With HSE12s, we obtain for Ru3NbTaCa (I4/mmm) a calculated E_gap of 0.00 eV.
With LDA, we obtain for the (10-10) facet of RhKTe2 (P-3m1) (slab thickness = 17.7 Å) (remark: doubtful: it includes the strain energy of another functional's geometry) a surface formation energy of 0.53 J m-2.
Calculations on the (11-20) facet of PdCo2La6 (P-31m) (slab thickness = 13.9 Å) with HSE06 (remark: doubtful: it includes the strain energy of another functional's geometry) yield a surface formation energy of 0.79 J m-2.
With SCAN+rVV10, we obtain for the (101) facet of Al5Ni4Ru (P4/m) (slab thickness = 10.7 Å) (remark: doubtful: it includes the strain energy of another functional's geometry) a surface formation energy of 2.72 J m-2.
Calculations on the (100) facet of PdTa3 (Cmmm) (slab thickness = 6.9 Å) with HSE06 yield a vacuum work function of 4.11 eV.
Calculations on a neutral v(C) center in AlTa2C (R3m) (periodic cell with 28 atoms) with r²SCAN yield an average displacement of first-nearest-neighbor atoms away from the defect site of -0.020 angstrom and a largest host-atom relaxation distance of 0.047 angstrom.
With PBEsol+D3(BJ), we obtain for the (11-20) facet of ordered Ga0.2Al0.8As0.2Sb0.8 (R3m) (slab thickness = 4.3 Å) an electron affinity χ of 3.57 eV.
Calculations on CrNi4 (I4/m) with optB88-vdW yield an average DOS within approximately ±0.2 eV of the Fermi level of 1.239 states/eV per atom.
Calculations on Ta4FeP (P4/mcc) with LDA yield an average DOS within approximately ±0.4 eV of the Fermi level of 0.856 states/eV per atom.
Calculations on a Fe(Cu) center in L12 Cu3Pt (substitution level 1/24) with r²SCAN yield a substitutional energy of -0.05 eV.
Calculations on a B(Ge) center in clinoenstatite-type MgGeO3 (substitution level 1/8) with HSE06 yield a substitutional energy of 0.64 eV.
Calculations on a 2D sheet of GaNi3Te2 with MS0 yield a vacuum work function of 4.34 eV.